Computed values

formula  case  method  remark  result
amorphous HfSiO4  reaction Hf-O + H2 → Hf-H + H-O of one molecule with one Hf-O bond, at one 1.94 Å bond picked for a low transition state and for a low product, with the attacked Hf bonded to 7 O, and the leaving O to 2 Hf at an angle of 122° to the bond  r2SCAN+rVV10  this method missed its lab check on reaction energies; a learned potential made the glass; other bonds change too; the search is unsure in glasses with a metal; the attacked bond doesn't fully break  free energy of reaction (each gas at 1 bar, 25 °C) 0.72 eV; free energy of reaction (each gas at 1 bar, 400 °C) 1.21 eV; free energy of reaction (each gas at 1 bar, 900 °C) 1.87 eV
NH<sub>2</sub>/NH-terminated amorphous Si<sub>3</sub>N<sub>4</sub> (4.3 NH<sub>2</sub>/nm², 4.3 NH/nm²)  reaction N-H* + SiMe2Cl2 → N-SiMe2Cl* + HCl (SiMe2Cl2 = dichlorodimethylsilane), lateral cell area 1.16 nm², under 10 Pa of gas  transition-state theory on HSE06-D3(BJ)//r2SCAN+rVV10  r2SCAN+rVV10 missed its lab check on sticking probabilities; its edge-sharing tetrahedra may be unusually reactive; one patch of a glass that a learned potential made; other bonds change too; the adsorbed by-product has given its proton to another atom; the slab has a lower form  log10 of the net rate per site in s⁻¹, ignoring competing reactions (150 °C) -0.5; log10 of the net rate per site in s⁻¹, ignoring competing reactions (250 °C) -0.6; log10 of the net rate per site in s⁻¹, ignoring competing reactions (350 °C) -0.6; log10 of the net rate per site in s⁻¹, ignoring competing reactions (450 °C) -0.6
gas-phase abstraction Ru(CH3)Cp(CO)2 + H → Ru(CH2)Cp(CO)2 + H2  -  transition-state theory with Eckart tunneling on PBE0-D3(BJ)//ωB97X-D3(BJ)  not checked against measurements  log10 of the rate constant in cm³ molecule⁻¹ s⁻¹ (100 °C, high-pressure limit) -12.5; log10 of the rate constant in cm³ molecule⁻¹ s⁻¹ (200 °C, high-pressure limit) -12.1; log10 of the rate constant in cm³ molecule⁻¹ s⁻¹ (300 °C, high-pressure limit) -11.8; log10 of the rate constant in cm³ molecule⁻¹ s⁻¹ (400 °C, high-pressure limit) -11.6
NH<sub>3</sub> on am-InGaZnO<sub>4</sub> with a surface OH concentration of 6.9×10¹⁴ cm⁻²  not dissociated, surface concentration 0.86E14 cm-2  r2SCAN+rVV10  not checked against measurements; one small patch, and a learned potential made the glass; the surface is metastable, as it has a lower form  adsorption energy (negative if bound) -1.03 eV
gaseous PCl2(OSiMe3)  name: dichloro(trimethylsiloxy)phosphine  ωB97M-V without VV10//ωB97X-D3(BJ)  -  dipole moment 2.63 D
HO<sub>2</sub>⁻-mediated Ge–Ge bond oxidation of the Ge model cluster Ge(GeH<sub>3</sub>)<sub>2</sub>F–GeH<sub>3</sub> in water  3 extra explicit H2O, [etchant] = 1 M, multistep oxidation pathway  ωB97M-V/C-PCM//B3LYP-D4  this method missed its lab check; no saddle was found, so a constrained structure stands in for it; in ωB97M-V/SMD it lies below a neighboring minimum, so is no barrier from that side  Gibbs energy of the first transition state relative to the separated reactants (Ge-O forms, 25 °C) 23.7 kJ/mol
polar orthorhombic ZrO<sub>2</sub> with Te substituting for 3.12% of the cations  stress-free, Zr<sub>31</sub>TeO<sub>64</sub> SQS supercell, one configuration  r2SCAN+rVV10  -  density 6.064 g/cm³; effective polar phonon frequency 303 cm-1
Zn_i in Si-rich a-SiN:H with 13 at.% H  defect charge +1, E<sub>F</sub> at mid-gap, mean over cells (lowest-energy site in each)  r2SCAN meta-GGA  not checked against measurements; the glass is a bond-switching model  solution energy (against bulk Zn) 2.21 eV; solution energy (against a free Zn atom) 0.73 eV